Computed values

When the divacancy (V_{Si}–V_{Si}) in silicon (Si) (charge -1, spin 1/2, about Cs symmetry, nucleus: Si with 3 Si at 2.34 to 2.35 Å, 5.89 Å from the atom with the most spin) is calculated with DD-PBE0 on HSE06 geometries (remark: the ground state is unsure; may not be the lowest state of this charge; may be spin-contaminated; not the lowest state that a search found), the net spin on the atom (in its Voronoi cell) is -0.339 electrons.